Computed values

| formula | symmetry | case | theory | remark | result |
|---|---|---|---|---|---|
| Zr2S3 | C2/m | neutral Zr vacancy (site 1 of 3), 30-atom cell | optB88-vdW | - | density of states within about 0.4 eV of the Fermi level 0.372 states/eV per atom |
| In₄NPAs₂ | Pm, monoclinic | substitutional Cd impurity at the In site (site 1 of 4), substitution level 1/16 | DFT-HSE06 | - | substitution energy 1.14 eV |
| SrGeV₂O₈ | C2/m, monoclinic | - | PET-OMat-S (machine-learned potential) | - | volume 14.6 Å³/atom |
| Ru-Fe-Al compound RuFe₂Al₃ | P4/mmm, tetragonal | (110) surface plane, film thickness 4.1 Å | DFT-HSE06 | - | density of states within about 0.2 eV of the Fermi level 0.350 states/eV per atom; spin polarisation near the Fermi level -25.40 %; largest spin moment on one atom 2.970 μB |
| europium palladium phosphide (EuPdP) | P6₃/mmc, hexagonal | - | DFT-PBEsol | - | density of states within about 0.4 eV of the Fermi level 2.482 states/eV per atom; spin polarisation near the Fermi level 87.71 %; largest spin moment on one atom 6.625 μB |
| Co3Sn2 | R-3m | neutral Co-on-Sn antisite (6-fold site), 30-atom cell, Co-rich | MACE-MPA-0 (machine-learned potential) | - | defect formation energy 1.20 eV |
| Ca-Ni-In compound CaNiIn₂ | Cmcm, orthorhombic | (001) surface plane, film thickness 11.3 Å | HSEsol | doubtful: it includes the strain energy of another functional's geometry | surface energy 1.31 J/m2 |
| niobium telluride (Nb₃Te₄) | P6₃/m, hexagonal | substitutional Au impurity at the Nb site, substitution level 1/12 | TM | - | density of states within about 0.4 eV of the Fermi level 0.450 states/eV per atom |